First-principles data

Formula & Symmetry & Theory & Remark & Enthalpy of mixing ΔH_mix from the I4/mmm end members CsFe₂P₂ and CsFe₂Sb₂ [meV atom⁻¹] \\
\hline
Cs₂Fe₄Sb₃P & No. 38 & WC & doubtful: it includes the strain energy of another functional's geometry & 73.20 \\
Cs₂Fe₄SbP₃ & No. 38 & PET-OMat-S (machine-learned potential) & doubtful: the cell and its end members may not have kept one structure & 29.08 \\